DFT results

Q: What does DFT (PBE) give for TeSe (#1) (P1 ordering, 67% unlike pairs) (remark: doubtful: it includes the strain energy of another functional's geometry)?
A: The ΔH$_{f}$ is 0.02 eV per atom.

Task: estimate the MACE-MPA-0 (machine-learned potential) result for a sheet of ordered LaCI$_{0.5}$Br$_{0.5}$.
Answer: ΔH$_{f}$ -1.16 eV per atom

Task: estimate the DFT (PBEsol) result for RuBiO$_{3}$ (#221).
Answer: ΔH$_{f}$ -0.77 eV per atom

Q: What does DFT (PBEsol) give for MgCo$_{3}$O$_{4}$ (#38) (remark: not the ground state)?
A: The ΔH$_{f}$ is -1.11 eV per atom.

Q: What does PBE+U give for LiFeWO$_{4}$ (#95)?
A: The ΔH$_{f}$ is -2.02 eV per atom.

Q: What does DFT (PBE) give for Nb$_{4}$P$_{2}$O (#187) (remark: doubtful: it includes the strain energy of another functional's geometry)?
A: The ΔH$_{f}$ is -0.89 eV per atom.

Task: estimate the DFT-LDA result for Ca3AsF3 (Pm-3m).
Answer: ΔH$_{f}$ -2.69 eV per atom

Task: estimate the PET-MAD-S 1.6 (machine-learned potential) result for beta-Ge3N4 (P63/m).
Answer: ΔH$_{f}$ -0.19 eV per atom
In experiments on Ge3N4 (phase not stated), the formation enthalpy is -15.7 kcal/mol, or -0.0973 eV/atom (298 K).